{"formula": "the gas-phase protolysis MoO2F2 + HCl → MoO2ClF + HF", "xc": "r2SCAN-D4//ωB97X-D3(BJ)", "remark": "the same calculation in ωB97M-V missed its lab check on activation energies", "activation enthalpy at 298 K (from separated reactants, singlet path) [kJ/mol]": 24.3}
{"formula": "interstitial H in a stack of amorphous HfO2 between Pt(111) electrodes", "case": "1.9 Å from the electrode's outer plane at interface 1, 9.9×10¹³ per cm²", "xc": "PBEsol", "remark": "one site in one model; not checked against measurements", "formation energy at the electrode's Fermi level (against H2 molecules) [eV]": -1.00}
{"formula": "C2H5_ad → C2H4_ad + H_ad on RhSi(011) (MnP-type, Si-terminated, axes b < a < c)", "xc": "harmonic transition-state theory on rev-vdW-DF2", "remark": "this method missed its lab check on barriers", "log10 of the forward rate constant in s⁻¹ (200 °C)": 0.2, "log10 of the forward rate constant in s⁻¹ (300 °C)": 2.4, "log10 of the forward rate constant in s⁻¹ (400 °C)": 3.9, "log10 of the backward rate constant in s⁻¹ (300 °C, per site at unit coverages)": 7.7}
{"formula": "Ir(111), with a quarter layer of O in fcc hollows (2×2)", "case": "O atom (in C4H10AlO; bonded to C and Al, and to Ir of the surface) of reacted AlMe2(OiPr) (split into C4H10AlO (on Ir and O) and CH3 (on O)), coverage 0.98 per nm²", "xc": "PBEsol ΔSCF on r2SCAN+rVV10 geometries", "remark": "its lab check passed, but had no case like this; other products may be lower", "core-level O 1s binding energy (from the Fermi level, calibrated to one measured line) [eV]": 531.02}
{"formula": "non-crystalline In–Ga–Zn oxide with [In]:[Ga]:[Zn] = 2:1:2", "case": "91 O atoms, melt-quench model no. 1, without defects", "xc": "LAK on r2SCAN geometries", "remark": "such values missed their lab check; a learned potential made the glass", "mean size of the quadrupole coupling C_Q of ¹⁷O (over all) [MHz]": 2.94, "mean size of the quadrupole coupling C_Q of ¹⁷O (over the 37 bonded to 3 metals) [MHz]": 4.09, "mean size of the quadrupole coupling C_Q of ¹⁷O (over the 54 bonded to 4 metals) [MHz]": 2.16}
{"formula": "alpha-quartz SiO2", "sg": "P3_221, #154", "case": "Al_Si–V_O pair, charge 0, spin 1/2, about C1 symmetry, nucleus: Al with 3 O at 1.67 to 1.69 Å, part of the defect, 3.09 Å from the atom with the most spin", "xc": "DD-PBE0 on HSE06 geometries", "remark": "this charge is never the stable one; the isotropic part lacks core polarization", "isotropic ²⁷Al hyperfine coupling a [MHz]": 51.1, "axial ²⁷Al hyperfine coupling b (A∥ = a + 2b) [MHz]": 7.57}
{"formula": "shorted capacitor of wurtzite Al0.67Sc0.33N (0001) on Pt(111) and under Al(111)", "case": "8 cation planes thick, ordered alloy with zigzag chains of the rarer cation, fcc Pt and fcc Al strained to fit the film, abrupt single-domain model, polarized toward the top interface, at the interface that the polarization points away from", "xc": "r2SCAN+rVV10", "remark": "not checked against measurements", "distance from the film's outermost cations to the electrode's first plane [Å]": 2.56, "buckling of the electrode's first plane [Å]": 0.41, "Bader charge of the nearer half of the electrode [e/nm²]": 0.51, "mean Bader charge of the film's outermost N [e]": -1.83, "greatest height of the film's N beyond its outermost cations [Å]": 0.48}
{"formula": "RhCp(CO)2 adsorbed on Rh(111)", "xc": "rev-vdW-DF2", "remark": "this method missed its lab check on binding energies", "harmonic free energy of adsorption at 10 Pa (200 °C) [eV]": -1.77, "harmonic free energy of adsorption at 10 Pa (300 °C) [eV]": -1.49, "harmonic free energy of adsorption at 10 Pa (400 °C) [eV]": -1.20}
{"formula": "CF3N + O channel of gas-phase CF3NO dissociation", "case": "parent molecule: trifluoronitrosomethane", "xc": "CCSD(T)//ωB97X-D3(BJ)", "remark": "not checked against measurements", "bond dissociation energy at 0 K [eV]": 5.01}
{"formula": "splitting of the silicon model compound Si(SiH3)(OH)F-SiH3 at the Si-Si bond by the F⁻ anion in water", "case": "with 3 extra explicit water molecules and 1 M etchant, via an associative route", "xc": "LC-ωPBE-D3(BJ)/SMD//B3LYP-D4", "remark": "this method missed its lab check; the change with temperature is unreliable", "log10 of the Eyring rate per bond in s⁻¹ (80 °C, 1 mol/L of etchant)": 1.2}
{"formula": "wurtzite GaN with Ca on 6.25% of the cation sites and compensating vacancies on 2.08% of the N sites", "case": "fully relaxed, single Ga45Ca3N47 SQS", "xc": "r2SCAN+rVV10", "density [g/cm³]": 5.813, "effective polar phonon frequency (perpendicular to c) [cm-1]": 533, "effective polar phonon frequency (along c) [cm-1]": 498}
{"formula": "O2 as a molecular interstitial in an amorphous oxide with cation composition Ga:Zn = 1:5", "case": "site beside a cavity, triplet O2 when q = 0, metal-bonded through only one O, O–Zn bond length 2.47 Å", "xc": "HISS", "remark": "a learned potential made the glass; not checked against measurements, and a related check on crystals missed; one site in one model", "transition level below conduction band (0/-1) [eV]": 1.43}